Simulation summary

1. orthorhombic Au1 Ca2 Cu1 (space group Cmmm): DFT (LDA) volume 21.2 Å³ per atom
2. W3MoS6Se2 (space group Imm2), Te substituting for Se, 1 in 4: GW (G0W0@r²SCAN) computed widest gap near the Fermi level 1.175 eV, computed gap between filled and empty levels 1.175 eV
3. cubic Ag2 Cu1 Mg1 (space group Fm-3m): rev-vdW-DF2 density of states within about 0.2 eV of the Fermi level 0.293 states/eV per atom, mean Fermi velocity 12.49 10⁵ m/s
4. trigonal Br6 Ge1 Sc1 Tl1 (space group P312), (11-20) face, 10.5 Å slab: SevenNet-l3i5 (machine-learned potential) surface energy 0.11 J/m²
5. monoclinic Ba3 O9 Sn2 Ta1 (space group P2/m), neutral point defect V_Ba (site 1 of 2), 30-atom cell, μi = μi(pure element): DFT-HSE06 (remark: doubtful: it includes the strain energy of another functional's geometry) defect formation energy 2.97 eV
6. monoclinic ordered Cs0.5Rb0.5Ag3Se2 (space group Cm): DFT-PBEsol volume 24.5 Å³ per atom
7. Au2Al (space group Pnma), (001) surface, 4.4 Å film: DFT-r2SCAN surface energy 1.15 J/m²
8. TaW3N4 (space group P-6m2): DFT-PBEsol (remark: without LO-TO splitting) top optical phonon 547 cm⁻¹
9. cubic Cl6 Rb2 Re1 (space group Fm-3m), (111) face, 5.7 Å slab: DFT-HSE06 (remark: not the ground state) net moment 0.33 μB per atom
10. tetragonal Ag1 Al4 Cu3 Pt2 Rh2 Ti4 (space group I-42m): DFT-PBEsol density of states within about 0.4 eV of the Fermi level 0.576 states/eV per atom, energy of mixing from Ti2RhPtCu2Al2 and Ti2RhPtAg2Al2 in the P-4m2 structure 6.448 meV/atom
11. tetragonal Cl4 Sr1 Zn1 (space group I4_1/a), (001) face, 14.3 Å slab: DFT-HSE06 ionization potential 8.57 eV
12. In4AlGa5As8Bi2 (space group C2): PET-OMat-S (machine-learned potential) volume 28.0 Å³ per atom